{"formula": "H-terminated Ge(001)-(2×1)", "case": "reaction SnCl4(g) + H* → SnCl3* + HCl(g) (exchange with a surface group; the two bonds swap partners) at a surface Sn atom next to Ge, surface cell area 2.56 nm²", "xc": "r2SCAN+rVV10", "Sn-Sn internuclear distance across the new bond in the optimized product structure [Å]": 2.80}